First-principles data

r2SCAN run on MgTi5N6 (C2/m), dilute As dopant finished: E_sol(As_N) = 3.49 eV, enthalpy of solution of As substituting for N at the solubility limit = 4.83 eV, volume change per As atom substituting for N = 15.3 Å³